Simulation summary

When Cd4MgBeSe5Te (space group Cm) is calculated with HSE06 hybrid DFT, the calculated minimum direct band gap is 1.766 eV.
We ran QSGW on Mg2AlTaO6 (space group Fm-3m) and found that its calculated minimum direct band gap is 4.323 eV.